Calculated properties

We ran r2SCAN+rVV10 on BaEuI4 in C2/c and found that its Eu magnetic moment is 6.93 μ_B. We ran DFT (r2SCAN) on CaScOsO6 in P-31c and found that its Os magnetic moment is 0.47 μ_B. We ran r2SCAN+rVV10 on NbP2Se6 in P1 and found that its Nb magnetic moment is 0.62 μ_B. When CeEuAl3O7 in Cmm2 is calculated with r2SCAN+U, the Ce magnetic moment is 0.98 μ_B and the Eu magnetic moment is 6.73 μ_B. When YZrCo2Al in Imm2 is calculated with DFT (r2SCAN), the Y magnetic moment is -0.13 μ_B, the Zr magnetic moment is -0.30 μ_B and the Co magnetic moment is 1.06 μ_B. We ran DFT (r2SCAN) on V4NiPt5 in P4/mmm and found that its Ni magnetic moment is 0.67 μ_B. We ran DFT (r2SCAN) on KGeF6 in R-3m and found that its F magnetic moment is 0.16 μ_B. We ran r2SCAN+U on CrPoO2 in R-3m and found that its Cr magnetic moment is 2.59 μ_B. We ran DFT (r2SCAN) on Zr2Ti5Co2Zn in P4/mbm and found that its Co magnetic moment is -0.13 μ_B. When Hg2Cr2TaSe6 in C2/m is calculated with r2SCAN+rVV10, the Hg magnetic moment is -0.05 μ_B, the Cr magnetic moment is 2.81 μ_B and the Ta magnetic moment is 0.05 μ_B. When K3Pu3SbSe8 in R-3m is calculated with r2SCAN+rVV10, the Pu magnetic moment is 4.62 μ_B. We ran DFT (r2SCAN) on BaCa4Zn in P4/mmm and found that its Ba magnetic moment is -0.03 μ_B and its Zn magnetic moment is 0.07 μ_B. When EuZn2PN4 in I-42m is calculated with DFT (r2SCAN), the Eu magnetic moment is 6.24 μ_B. When Mn3CoSi4 in R3 is calculated with DFT (r2SCAN), the Mn magnetic moment is 2.10 μ_B and the Co magnetic moment is 0.48 μ_B. When Rb2AgPuCl6 in I4/m is calculated with r2SCAN+U, the Pu magnetic moment is 4.71 μ_B. We ran r2SCAN+U on NbVMoO6 in C2/c and found that its Nb magnetic moment is 0.08 μ_B, its V magnetic moment is 1.47 μ_B and its Mo magnetic moment is 1.23 μ_B.